DFT results

## Nb3Pt on a ZnO(10-10) substrate
r2SCAN with HSE06 band edges results
remark: this method failed its lab check
Schottky barrier height for electrons: -0.04 eV
Schottky barrier height for holes: 2.54 eV

## Re(0001) coating on La2SiO5(100) (X1 oxyorthosilicate type)
r2SCAN+rVV10 with HSE06 band edges results
Schottky barrier height for electrons: 2.50 eV

## Pm-3m ZrIr3(100) on top of I4_1/amd TiO2(112)
r2SCAN+rVV10 results
d_min (film–substrate): 1.98 Å
interface dipole potential step ΔV: -0.99 eV

## Pna21 CdP2(100) on P-3m1 La2O3(01-11)
r2SCAN+rVV10 results
work of separation W_sep: 0.63 J/m^2
d_min (film–substrate): 2.26 Å
interface dipole potential step ΔV: 1.29 eV